Simulation summary

## Si2H6(ads) → SiH3SiH2(ads) + H(ads) on iPr-amd-precovered (1.3 nm⁻²) Ni/Si-terminated NiSi(111), 1.54 nm² cell, iPr-amd: N,N'-diisopropylacetamidinate
RPBE//rev-vdW-DF2 results
remark: an adsorbed state may be short-lived; the layer rearranges into a higher form than its reference, and a lower one may exist; the barrier may be far too high, as the top wasn't joined to the reactant; no saddle, as the path falls straight to the products; the reactant is unbound in this method, so this means little
energy of the proposed path's top above the adsorbed reactant: 0.81 eV

## the reaction Al(Me-amd)(C2H5)* → Al(Me-amd)* + C2H5* on Al-terminated Ni2Al3(10-11), Me-amd: N,N'-dimethylacetamidinate
RPBE//rev-vdW-DF2 results
remark: the barrier may be far too high, as the top wasn't joined to the reactant; no saddle, as the path falls straight to the products
energy of the proposed path's top above the adsorbed reactant: 0.85 eV

## AlI3(ads) → AlI2(ads) + I(ads) on iPr-amd-precovered (1.2 nm⁻²) Al/Ni-terminated NiAl(110), 1.64 nm² cell, iPr-amd: N,N'-diisopropylacetamidinate
optB88-vdW//rev-vdW-DF2 results
remark: the same calculation in rev-vdW-DF2 missed its lab check on clean surfaces' barriers; a bond is so stretched that an adsorbate may be little more than its pieces; an adsorbed state may be short-lived; it may split as it lands; no saddle was found on the path; the top lies below the separated reactants or products
energy of the proposed path's top above the adsorbed reactant: -0.10 eV

## the reaction cyclo[C(CH3)(NCH3)N(CH3)SiH]* → cyclo[C(CH3)(NCH3)N(CH3)Si]* + H* on Ni(111)
rev-vdW-DF2 results
remark: this method missed its lab check; no saddle was found on the path
energy of the proposed path's top above the adsorbed reactant: 0.00 eV

## ZnCl2* → ZnCl* + Cl* on W(110)
r2SCAN+rVV10//rev-vdW-DF2 results
remark: the same calculation in rev-vdW-DF2 missed its lab check; no saddle was found on the path
energy of the proposed path's top above the adsorbed reactant: 0.00 eV

## reaction Al(CH3CH(CH2)CH3)3* → Al(CH3CH(CH2)CH3)2* + CH3CH(CH2)CH3* on Al-terminated θ-CuAl2(001) precovered with 1.6 hfac per nm², 1.83 nm² cell, hfac: hexafluoroacetylacetonate
RPBE//rev-vdW-DF2 results
remark: the surface itself rearranges; it may split as it lands; the barrier may be far too high, as the top wasn't joined to the reactant; no saddle, as the path falls straight to the products; the reactant is unbound in this method, so this means little
energy of the proposed path's top above the adsorbed reactant: 1.45 eV

## reaction H2* → 2 H* on Rh(211) precovered with 2.2 MeCp per nm², 1.78 nm² of surface per periodic cell
rev-vdW-DF2 results
remark: this method missed its lab check on clean surfaces' barriers; an adsorbed state may be short-lived; it may split as it lands; no saddle, as the path falls straight to the products
energy of the proposed path's top above the adsorbed reactant: 0.06 eV

## the reaction SiHI3* → SiHI2* + I* on Co/Si-terminated CoSi2(110)
RPBE//rev-vdW-DF2 results
remark: an earlier saddle may be higher; it probably has a faster way to split; no saddle, and the path may rise further; the reactant is unbound in this method, so this means little
energy of the proposed path's top above the adsorbed reactant: 0.29 eV